First-principles data

1. WPd3 (Pmmm): r2SCAN meta-GGA formation energy -0.02 eV/atom
2. Zr3Mo8SiO32 (C2): r2SCANh formation energy -2.38 eV/atom
3. Ba2MgMoO6 (Fm-3m): r2SCAN meta-GGA formation energy -2.90 eV/atom
4. ordered Hf0.5Zr2.5N2 (C2/m): r2SCAN meta-GGA formation energy -1.57 eV/atom
5. Mg2MnIr5B2 (P4/mbm): r2SCAN meta-GGA formation energy -0.53 eV/atom
6. SrAlSiH (P3m1): r2SCAN+rVV10 formation energy -0.54 eV/atom
7. SrAl2SiO3N2 (P212121): r2SCAN meta-GGA formation energy -2.44 eV/atom
8. K2PbO2 (P-1): r2SCAN meta-GGA formation energy -1.41 eV/atom
9. Ba2Ag12In7 (P-6): r2SCAN meta-GGA formation energy -0.19 eV/atom
10. Zr5Pb3Te (P63/mcm): r2SCAN meta-GGA formation energy -0.49 eV/atom
11. TiVO4 (C2221): r2SCAN+U formation energy -2.85 eV/atom
12. KTP-type KSnO(AsO4): r2SCAN meta-GGA formation energy -1.78 eV/atom